First-principles data

| Compound | Case | Theory | Remark | Shortest lattice parameter of the pseudocubic cell [Å] | Pseudocubic lattice parameter b_pc, with a_pc ≤ b_pc ≤ c_pc [Å] | Longest pseudocubic lattice parameter [Å] |
|---|---|---|---|---|---|---|
| tetragonal (P42/nmc) Hf0.5Zr0.5O2 with Ga on 3.12% of the cation sites and Ta on 3.12% of the cation sites | stress-free, one quasi-random Hf15Zr15GaTaO64 cell | DFT-HSE06 | not checked against measurements | 5.061 | 5.063 | 5.204 |
| antipolar o-ZrO2 (Pbca) with 3.12% Ca cation substitution compensated by 1.56% vacancies on the O sublattice | epitaxial constraint: polar phase (001), biaxial strain +1%, orientation of lowest energy for this phase, 1 SQS, Zr31CaO63 | DFT-r2SCAN | not checked against measurements | 5.018 | 5.127 | 5.341 |
| monoclinic (P21/c) Hf0.5Zr0.5O2 with Ca on 3.12% of the cation sites, compensating vacancies on 1.56% of the O sites and uncompensated vacancies on 1.56% of the O sites | stress-free, one quasi-random Zr16Hf15CaO62 cell | DFT (LDA) | not checked against measurements | 5.075 | 5.161 | 5.236 |
| t-phase HfO2 (space group P42/nmc) with 25 cation% Ce | zero external stress, random alloy modelled by one Hf24Ce8O64 SQS | DFT-r2SCAN | the tetragonal cell is distorted, and is tetragonal only on average | 5.164 | 5.182 | 5.309 |
| tetragonal (P42/nmc) HfO2 co-doped with 12.5 at.% In and 12.5 at.% Ta (cation basis) | zero external stress, random alloy modelled by one Hf24In4Ta4O64 SQS | r2SCAN+rVV10 | not checked against measurements; the tetragonal cell is distorted, and is tetragonal only on average | 5.056 | 5.058 | 5.231 |
| tetragonal P42/nmc phase of ZrO2 in which lanthanum replaces 12.5% of the cations, filling consecutive cation planes normal to the polar phase's b axis one at a time, and 3.12% of the oxygen atoms are removed for charge balance | Zr28La4O62 supercell, cell shape and volume relaxed to zero stress | r2SCAN+rVV10 | not checked against measurements; the tetragonal cell is distorted, and is tetragonal only on average | 5.161 | 5.181 | 5.206 |
| Y,F-codoped t-ZrO2 (P42/nmc) with 3.12% Y on the cation sublattice and 1.56% F on the anion sublattice | zero external stress, random alloy modelled by one Zr31YO63F SQS | DFT-PBEsol | not checked against measurements | 5.079 | 5.079 | 5.186 |
| antipolar orthorhombic (Pbca) ZrO2 with Ce on 6.25% of the cation sites | clamped to the polar phase's (111) plane at -1% biaxial strain, in its own lowest orientation, one quasi-random Zr30Ce2O64 cell | r2SCAN+rVV10 | not checked against measurements | 5.053 | 5.090 | 5.258 |
| tetragonal (P42/nmc) ZrO2 co-doped with 6.25 at.% La and 6.25 at.% Nb (cation basis) | zero external stress, random alloy modelled by one Zr28La2Nb2O64 SQS | DFT-PBEsol | not checked against measurements | 5.096 | 5.120 | 5.198 |
| Ga-doped monoclinic ZrO2 (P21/c) with Ga on 12.5% of cation sites and charge-compensating vacancies on 3.12% of O sites | epitaxial constraint: polar phase (001), biaxial strain -2%, orientation of lowest energy for this phase, 1 SQS, Zr28Ga4O62 | DFT (LDA) | not checked against measurements | 4.902 | 5.087 | 5.270 |
| antipolar orthorhombic (Pbca) HfO2 with Y on 6.25% of the cation sites, Ti on 3.12% of the cation sites and compensating vacancies on 1.56% of the O sites | stress-free, one quasi-random Hf29Y2TiO63 cell | r2SCAN+rVV10 | not checked against measurements | 5.019 | 5.052 | 5.229 |
| Al-doped monoclinic HfO2 (P21/c) with Al on 12.5% of cation sites and charge-compensating vacancies on 3.12% of O sites | epitaxial constraint: polar phase (111), biaxial strain -2%, orientation of lowest energy for this phase, 1 SQS, Hf28Al4O62 | DFT (LDA) | not checked against measurements | 4.977 | 5.040 | 5.247 |
| t-phase Hf0.5Zr0.5O2 (space group P42/nmc) with 6.25 cation% Ge | epitaxial constraint: polar phase (001), biaxial strain 0%, orientation of lowest energy for this phase, 1 SQS, Hf15Zr15Ge2O64 | r2SCAN+rVV10 | not checked against measurements; the tetragonal cell is distorted, and is tetragonal only on average | 5.018 | 5.062 | 5.278 |
| tetragonal (P42/nmc) Hf0.5Zr0.5O2 with Ga on 12.5% of the cation sites and compensating vacancies on 3.12% of the O sites | clamped to the polar phase's (111) plane at 0% biaxial strain, in its own lowest orientation, one quasi-random Hf14Zr14Ga4O62 cell | DFT (LDA) | not checked against measurements; the tetragonal cell is distorted, and is tetragonal only on average | 4.997 | 5.027 | 5.124 |
| Sb-doped, O-deficient tetragonal ZrO2 (P42/nmc) with Sb on 12.5% of cation sites and compensating vacancies on 3.12% of O sites | zero external stress, random alloy modelled by one Zr28Sb4O62 SQS | DFT-PBEsol | not checked against measurements; the tetragonal cell is distorted, and is tetragonal only on average | 5.088 | 5.118 | 5.225 |
| antipolar o-HfO2 (Pbca) with 3.12% Ca cation substitution compensated by 1.56% vacancies on the O sublattice | epitaxial constraint: polar phase (111), biaxial strain +1%, orientation of lowest energy for this phase, 1 SQS, Hf31CaO63 | r2SCAN+rVV10 | not checked against measurements | 5.031 | 5.085 | 5.255 |
| tetragonal (P42/nmc) HfO2 with Al on 18.8% of the cation sites and compensating vacancies on 4.69% of the O sites | stress-free, one quasi-random Hf26Al6O61 cell | DFT-HSE06 | not checked against measurements; the tetragonal cell is distorted, and is tetragonal only on average | 4.990 | 5.053 | 5.159 |
| Al-doped monoclinic Hf0.5Zr0.5O2 (P21/c) with Al on 6.25% of cation sites and charge-compensating vacancies on 1.56% of O sites | epitaxial constraint: polar phase (001), biaxial strain 0%, orientation of lowest energy for this phase, 1 SQS, Hf15Zr15Al2O63 | DFT (LDA) | not checked against measurements | 4.977 | 5.179 | 5.214 |
| Ge-doped monoclinic ZrO2 (P21/c) with 18.8% of cation sites substituted | zero external stress, random alloy modelled by one Zr26Ge6O64 SQS | DFT-r2SCAN | not checked against measurements; the monoclinic phase is strongly distorted | 5.077 | 5.094 | 5.398 |
| antipolar o-Hf0.5Zr0.5O2 (Pbca) with 6.25% Ga cation substitution compensated by 1.56% vacancies on the O sublattice | epitaxial constraint: polar phase (001), biaxial strain -2%, orientation of lowest energy for this phase, 1 SQS, Hf15Zr15Ga2O63 | DFT (LDA) | not checked against measurements | 4.886 | 5.082 | 5.183 |
| Er-doped, O-deficient tetragonal HfO2 (P42/nmc) with Er on 6.25% of cation sites and compensating vacancies on 1.56% of O sites | epitaxial constraint: polar phase (001), biaxial strain 0%, orientation of lowest energy for this phase, 1 SQS, Hf30Er2O63 | DFT-r2SCAN | not checked against measurements; the tetragonal cell is distorted, and is tetragonal only on average | 5.044 | 5.100 | 5.260 |
| antipolar orthorhombic (Pbca) Hf0.5Zr0.5O2 with La on 6.25% of the cation sites and compensating vacancies on 1.56% of the O sites | clamped to the polar phase's (111) plane at 0% biaxial strain, in its own lowest orientation, one quasi-random Hf15Zr15La2O63 cell | DFT-PBEsol | not checked against measurements | 5.038 | 5.097 | 5.263 |
| Y-doped, O-deficient tetragonal ZrO2 (P42/nmc) with Y on 6.25% of cation sites and compensating vacancies on 1.56% of O sites | epitaxial constraint: polar phase (001), biaxial strain +2%, orientation of lowest energy for this phase, 1 SQS, Zr30Y2O63 | r2SCAN+rVV10 | not checked against measurements; the tetragonal cell is distorted, and is tetragonal only on average | 5.097 | 5.178 | 5.386 |
| HfO2 with the tetragonal P42/nmc structure | unstrained | r2SCAN+rVV10 | - | 5.046 | 5.046 | 5.177 |
| Gd-doped, O-deficient tetragonal HfO2 (P42/nmc) with Gd on 12.5% of cation sites and compensating vacancies on 3.12% of O sites | epitaxial constraint: polar phase (111), biaxial strain +2%, orientation of lowest energy for this phase, 1 SQS, Hf28Gd4O62 | DFT-r2SCAN | not checked against measurements; the tetragonal cell is distorted, and is tetragonal only on average | 5.171 | 5.172 | 5.185 |
| Al-substituted polar orthorhombic HfO2 with Al on 6.25% of cation sites and 1.56% of the O sites vacant to compensate it | epitaxial constraint: polar phase (001), biaxial strain -1%, orientation of lowest energy for this phase, 1 SQS, Hf30Al2O63 | r2SCAN+rVV10 | not checked against measurements | 4.948 | 5.062 | 5.171 |
| antipolar orthorhombic (Pbca) HfO2 with Zr on 50% of the cation sites, with the dopants filling adjacent cation planes in turn, normal to the polar phase's a axis | Hf16Zr16O64 supercell, cell shape and volume relaxed to zero stress | DFT (LDA) | - | 4.967 | 5.016 | 5.195 |
| antipolar orthorhombic Hf0.5Zr0.5O2 (space group Pbca) with substitutional germanium at 6.25% of cation sites and charge-uncompensated vacancies at 1.56% of O sites | zero external stress, random alloy modelled by one Hf15Zr15Ge2O63 SQS | DFT-r2SCAN | not checked against measurements | 5.023 | 5.082 | 5.240 |
| t-phase Hf0.5Zr0.5O2 (space group P42/nmc) with 6.25 cation% Ti | epitaxial constraint: polar phase (111), biaxial strain -2%, orientation of lowest energy for this phase, 1 SQS, Hf15Zr15Ti2O64 | r2SCAN+rVV10 | not checked against measurements; the tetragonal cell is distorted, and is tetragonal only on average | 5.075 | 5.100 | 5.242 |
| La-Mo co-doped Pbcn HfO2 (6.25 cat.% La, 3.12 cat.% Mo) | zero external stress, random alloy modelled by one Hf29La2MoO64 SQS | DFT-PBEsol | not checked against measurements | 4.980 | 5.183 | 5.653 |
| t-phase Hf0.5Zr0.5O2 (space group P42/nmc) with 3.12 cation% Si | zero external stress, random alloy modelled by one Zr16Hf15SiO64 SQS | DFT (LDA) | not checked against measurements | 5.013 | 5.017 | 5.084 |
| Si-doped monoclinic Hf0.5Zr0.5O2 (P21/c) with 6.25% of cation sites substituted | epitaxial constraint: polar phase (111), biaxial strain -1%, orientation of lowest energy for this phase, 1 SQS, Hf15Zr15Si2O64 | r2SCAN+rVV10 | not checked against measurements; the monoclinic phase is strongly distorted | 5.027 | 5.157 | 5.379 |